{"formula": "HoCuGe", "sg": "P63mc", "xc": "r²SCAN", "formation energy [eV per atom]": -0.77}
{"formula": "InHf3N2", "sg": "P63/mmc", "xc": "LDA", "shear modulus [GPa]": 116, "Young's modulus [GPa]": 292}
{"formula": "BaAgSF", "sg": "P4/nmm", "xc": "evGW0", "calculated band gap [eV]": 3.03}
{"formula": "BeCN2", "sg": "I-4m2", "case": "point defect P_i", "xc": "r2SCAN, against HSE06's band edges", "defect's donor level, below the conduction-band bottom [eV]": 2.72, "defect's acceptor level, above the valence-band top [eV]": 2.29, "defect's deepest level, from the nearer band edge [eV]": 2.29}